At the r2SCAN level, Sc2Pd2Pt2Zn3 in Cm shows a crystallographic density D<sub>x</sub> of 10.53 g/cm³, a mean nearest-neighbour (NN) spacing of 2.665 Å, a unit-cell edge length a of 8.463 Å, a lattice parameter b of 4.108 Å, a unit-cell parameter c of 8.312 Å and a cell angle beta (conventional cell) of 103.9 deg.
According to HSE06, LuScC3N6 in R3 has a crystallographic density D<sub>x</sub> of 3.535 g/cm³, a mean nearest-neighbour (NN) spacing of 1.404 Å, a unit-cell edge length a of 6.134 Å, a unit-cell parameter c of 14.71 Å, a mean Lu–neighbor distance (6 nearest neighbors) of 2.317 Å and a mean Sc–neighbor distance (6 nearest neighbors) of 2.220 Å.
At the r2SCAN level, CsRbTc<sub>2</sub>F<sub>12</sub> (cesium rubidium technetium fluoride) in R-3m, no. 166 shows a crystallographic density D<sub>x</sub> of 3.913 g/cm³, a mean nearest-neighbour (NN) spacing of 2.018 Å, a unit-cell edge length a of 7.815 Å and a mean Cs–neighbor distance (12 nearest neighbors) of 3.142 Å.
According to r2SCAN, BaPb7Si4O16 in Pm has a crystallographic density D<sub>x</sub> of 7.452 g/cm³, a mean nearest-neighbour (NN) spacing of 1.838 Å, a unit-cell edge length a of 7.451 Å, a lattice parameter b of 5.556 Å, a unit-cell parameter c of 10.53 Å and a cell angle beta (conventional cell) of 90.57 deg.
At the r2SCAN level, Nb<sub>6</sub>Co<sub>2</sub>BiSb (niobium cobalt bismuth antimonide) in Pm, no. 6 shows a crystallographic density D<sub>x</sub> of 9.180 g/cm³, a mean nearest-neighbour (NN) spacing of 2.533 Å, a unit-cell edge length a of 7.239 Å, a lattice parameter b of 3.680 Å, a unit-cell parameter c of 7.475 Å and a cell angle beta (conventional cell) of 114.0 deg.
At the r2SCAN level, Bi<sub>2</sub>PbSnO<sub>6</sub> (bismuth lead tin oxide) in R3, no. 146 shows a crystallographic density D<sub>x</sub> of 8.860 g/cm³, a mean nearest-neighbour (NN) spacing of 2.179 Å, a unit-cell edge length a of 6.036 Å, a unit-cell parameter c of 14.97 Å and a mean Bi–neighbor distance (6 nearest neighbors) of 2.404 Å.
According to r2SCAN, Ba<sub>3</sub>SrV<sub>2</sub>O<sub>8</sub> (barium strontium vanadium oxide) in Amm2, no. 38 has a crystallographic density D<sub>x</sub> of 5.964 g/cm³, a mean nearest-neighbour (NN) spacing of 2.156 Å, a unit-cell edge length a of 5.569 Å, a lattice parameter b of 5.561 Å, a unit-cell parameter c of 13.12 Å and a mean Sr–neighbor distance (9 nearest neighbors) of 2.715 Å.
According to r2SCAN, MnWB<sub>4</sub> (manganese tungsten boride) in P2<sub>1</sub>/m, no. 11 has a crystallographic density D<sub>x</sub> of 8.860 g/cm³, a mean nearest-neighbour (NN) spacing of 1.891 Å, a unit-cell edge length a of 5.154 Å, a lattice parameter b of 2.968 Å, a unit-cell parameter c of 7.135 Å and a cell angle beta (conventional cell) of 104.4 deg.
At the r2SCAN level, AgCo<sub>4</sub>MnTe<sub>8</sub> (silver cobalt manganese telluride) in F-43m, no. 216 shows a crystallographic density D<sub>x</sub> of 7.175 g/cm³, a mean nearest-neighbour (NN) spacing of 2.581 Å, a unit-cell edge length a of 10.95 Å and a mean Te–neighbor distance (4 nearest neighbors) of 2.600 Å.
At the r2SCAN level, TaTi<sub>3</sub>V<sub>4</sub>Si<sub>4</sub> (tantalum titanium vanadium silicide) in I4mm, no. 107 shows a crystallographic density D<sub>x</sub> of 6.147 g/cm³, a mean nearest-neighbour (NN) spacing of 2.538 Å, a unit-cell edge length a of 4.986 Å, a unit-cell parameter c of 13.92 Å, a mean Ta–neighbor distance (5 nearest neighbors) of 2.599 Å and a mean Ti–neighbor distance (5 nearest neighbors) of 2.598 Å.
According to r2SCAN, Cr2TaNbF12 in I4/mmm has a crystallographic density D<sub>x</sub> of 3.917 g/cm³, a mean nearest-neighbour (NN) spacing of 1.970 Å, a unit-cell edge length a of 5.680 Å, a unit-cell parameter c of 15.92 Å, a mean Ta–neighbor distance (6 nearest neighbors) of 1.964 Å and a mean Nb–neighbor distance (6 nearest neighbors) of 2.051 Å.
According to r2SCAN, Ta7VCr2Mn2 in I4mm has a crystallographic density D<sub>x</sub> of 13.86 g/cm³, a mean nearest-neighbour (NN) spacing of 2.636 Å, a unit-cell edge length a of 4.361 Å, a unit-cell parameter c of 19.30 Å, a mean V–neighbor distance (14 nearest neighbors) of 2.880 Å and a mean Ta–neighbor distance (14 nearest neighbors) of 2.906 Å.
According to r2SCAN, intermetallic TaVFe in P4/nbm, no. 125 has a crystallographic density D<sub>x</sub> of 11.29 g/cm³, a mean nearest-neighbour (NN) spacing of 2.463 Å, a unit-cell edge length a of 5.836 Å, a unit-cell parameter c of 9.935 Å and a mean Fe–neighbor distance (10 nearest neighbors) of 2.507 Å.
According to r2SCAN, LaLuW3O12 in Cc has a crystallographic density D<sub>x</sub> of 7.307 g/cm³, a mean nearest-neighbour (NN) spacing of 1.868 Å, a unit-cell edge length a of 7.735 Å, a lattice parameter b of 11.55 Å, a unit-cell parameter c of 11.41 Å and a cell angle beta (conventional cell) of 109.5 deg.
At the r2SCAN level, PdPtSi<sub>4</sub> (palladium platinum silicide) in Fdd2, no. 43 shows a crystallographic density D<sub>x</sub> of 7.193 g/cm³, a mean nearest-neighbour (NN) spacing of 2.394 Å, a unit-cell edge length a of 11.37 Å, a lattice parameter b of 12.00 Å, a unit-cell parameter c of 5.600 Å and a mean Pt–neighbor distance (8 nearest neighbors) of 2.552 Å.
According to r2SCAN, intermetallic Ta<sub>5</sub>W<sub>3</sub> in R32, no. 155 has a crystallographic density D<sub>x</sub> of 17.19 g/cm³, a mean nearest-neighbour (NN) spacing of 2.669 Å, a unit-cell edge length a of 7.368 Å, a unit-cell parameter c of 8.979 Å, a mean W–neighbor distance (12 nearest neighbors) of 2.983 Å and a mean Ta–neighbor distance (12 nearest neighbors) of 2.956 Å.
At the PBEsol level, CdHg11S12 in Pm shows a crystallographic density D<sub>x</sub> of 7.341 g/cm³, a mean nearest-neighbour (NN) spacing of 2.545 Å, a unit-cell edge length a of 7.204 Å, a lattice parameter b of 4.164 Å, a unit-cell parameter c of 20.52 Å and a cell angle beta (conventional cell) of 96.69 deg.
According to PBEsol, LaAlPbGe (lanthanum aluminum lead germanide) in P3m1, no. 156 has a crystallographic density D<sub>x</sub> of 7.120 g/cm³, a mean nearest-neighbour (NN) spacing of 2.789 Å, a unit-cell edge length a of 4.586 Å, a unit-cell parameter c of 11.41 Å, a mean Ge–neighbor distance (3 nearest neighbors) of 2.707 Å and a mean Pb–neighbor distance (3 nearest neighbors) of 2.775 Å.
According to r2SCAN, Ga<sub>2</sub>MgSrBaAs<sub>4</sub> in Cm, no. 8 has a crystallographic density D<sub>x</sub> of 5.078 g/cm³, a mean nearest-neighbour (NN) spacing of 2.668 Å, a unit-cell edge length a of 15.84 Å, a lattice parameter b of 4.039 Å, a unit-cell parameter c of 7.433 Å and a cell angle beta (conventional cell) of 108.8 deg.
At the PBEsol level, CePd2Al3In5 in Cm, no. 8 shows a crystallographic density D<sub>x</sub> of 7.396 g/cm³, a mean nearest-neighbour (NN) spacing of 2.677 Å, a unit-cell edge length a of 12.16 Å, a lattice parameter b of 4.676 Å, a unit-cell parameter c of 9.388 Å and a cell angle beta (conventional cell) of 122.0 deg.
According to HSE06, BaSrSn<sub>2</sub>F<sub>12</sub> (barium strontium tin fluoride) in R-3m, no. 166 has a crystallographic density D<sub>x</sub> of 4.858 g/cm³, a mean nearest-neighbour (NN) spacing of 2.070 Å, a unit-cell edge length a of 7.435 Å, a unit-cell parameter c of 14.79 Å, a mean Ba–neighbor distance (12 nearest neighbors) of 2.906 Å and a mean Sr–neighbor distance (12 nearest neighbors) of 2.760 Å.
According to r2SCAN, Sr<sub>2</sub>LaLuF<sub>10</sub> (strontium lanthanum lutetium fluoride) in C2, no. 5 has a crystallographic density D<sub>x</sub> of 5.695 g/cm³, a mean nearest-neighbour (NN) spacing of 2.329 Å, a unit-cell edge length a of 4.320 Å, a lattice parameter b of 15.92 Å, a unit-cell parameter c of 5.766 Å and a cell angle beta (conventional cell) of 93.06 deg.
According to HSE06, Y2Ga3ScN6 in C2 has a crystallographic density D<sub>x</sub> of 6.202 g/cm³, a mean nearest-neighbour (NN) spacing of 2.153 Å, a unit-cell edge length a of 5.567 Å, a lattice parameter b of 9.548 Å, a unit-cell parameter c of 5.532 Å and a cell angle beta (conventional cell) of 110.0 deg.
According to r2SCAN, GaIrCaSrO<sub>6</sub> in Cm, no. 8 has a crystallographic density D<sub>x</sub> of 6.883 g/cm³, a mean nearest-neighbour (NN) spacing of 2.055 Å, a unit-cell edge length a of 9.488 Å, a lattice parameter b of 5.476 Å, a unit-cell parameter c of 5.549 Å and a cell angle beta (conventional cell) of 125.6 deg.